Compound; Space group; System; Functional; Remark; Result; observed
BeCu₂GeSe₄; I-4; -; DFT-HSE06; -; volume 20.4 Å³/atom; -
Ni₆In₅Sn; R32; -; DFT-PBEsol; -; volume 17.0 Å³/atom; -
Ra₂LaSbO₆; R-3; -0.75% uniaxial strain parallel to [11-20]; DFT-r2SCAN; without LO-TO splitting; highest zone-center phonon 724 cm-1; -
CsLiTeBr₆; P312; -; DFT-r2SCAN; -; formation energy -1.20 eV/atom; -
WCo3Al2; P4/mmm; -; EAM (force field); doubtful: it relaxed to a cell whose proportions differ from the given one's by over 8%; "elastic constant C44 77.19 GPa; Poisson's ratio (Hill average) 0.355; longitudinal speed of sound in a polycrystal 4.596 km/s; transverse speed of sound in a polycrystal 2.181 km/s; elastic Debye temperature 303.5 K"; -
TiSi₂C₃; P3m1; +0.5% (10-10) biaxial strain; WC; -; calculated smallest direct gap 1.195 eV; -
Sc₂SbTe; R3m; -; DFT-PBEsol; -; resistivity at 300 K 46.9 μΩ cm; -
NaMgAsO4; I-4; at 10 GPa; MACE-MPA-0 (machine-learned potential); -; volume 13.2 Å³/atom; -
CoNiZnGa; I-4m2; -; DFT-HSE06; -; lowest optical phonon at the zone centre (negative if imaginary) 207.1 cm⁻¹; -
Cd₃HgSTe₃; P3m1; -; DFT-r2SCAN; -; "lattice constant a 4.523 Å; lattice constant c 14.77 Å; density 6.043 g/cm³; mean distance to the nearest neighbour 2.728 Å"; -
L12 VPt₃; -; [001] axis strained by +3%, remaining dimensions unchanged; DFT-HSE06; -; lowest optical phonon at the zone centre (negative if imaginary) 106.0 cm⁻¹; -
CaCdBi; I4/mmm; -; BEEF-vdW; -; bulk modulus 33 GPa; -
Zn₂STe; P-4m2; +1.6% uniaxial strain parallel to [001]; GLLB-SC; -; calculated band gap 1.75 eV; unstrained ZnS0.5Te0.5 (alloy): band gap = 2.36 eV
LuSbI₆; C2; -; r2SCAN+D3(BJ); -; "shortest distance from Lu to its first shell of neighbours 2.971 Å; longest distance from Lu to its first shell of neighbours 2.976 Å"; -
Y2LuFeO; P4/mmm; at 15 GPa; TASK; -; calculated band gap 0.00 eV; -
trinickel aluminide; I4/mmm; -; DFT-PBEsol; -; "density of states within about 0.2 eV of the Fermi level 1.265 states/eV per atom; mean Fermi velocity 1.840 10⁵ m/s; Drude plasma energy (mean over directions) 4.282 eV; Drude plasma energy (in the basal plane) 3.775 eV; Drude plasma energy (along c) 5.149 eV; resistivity times mean free path, ρλ (mean over directions) 8.319 10⁻¹⁶ Ω m²"; -
BaPbMo₂O₆; Fm-3m; -; r2SCAN+rVV10; -; density of states within about 0.4 eV of the Fermi level 0.394 states/eV per atom; -
La2Ni3P4; P-4m2; -; DFT-PBEsol; -; formation energy -1.10 eV/atom; -
YTiRu2; P4/mmm; -; DFT (LDA); -; "density of states within about 0.2 eV of the Fermi level 0.503 states/eV per atom; mean Fermi velocity 5.711 10⁵ m/s"; -
Ba2SH2; I4/mmm; -; DFT-r2SCAN; -; electron effective mass 0.54 m_e; -
Co3PtSi4; R3; on the lattice of Co3NiSi4; MS2; -; density of states within about 0.2 eV of the Fermi level 0.404 states/eV per atom; -
Zn₄Al; Cmmm; -; r2SCAN+D4+SOC; -; formation energy 0.10 eV/atom; -
Ba₂ZnIn₃; Cm; with the lattice vectors of Ba₂MgIn₃; DFT-PBEsol; -; "electron-phonon coupling constant λ 0.495; electrons' mean free path at 300 K 4.105 nm"; -
K2NaIrH6; Fm-3m; +1.6% biaxial strain in the (110) plane, other dimensions held; DFT-r2SCAN; -; "lowest optical phonon at the zone centre (negative if imaginary) 114.7 cm⁻¹; mean electronic relative permittivity 3.197; long-wavelength refractive index (mean over directions) 1.788"; -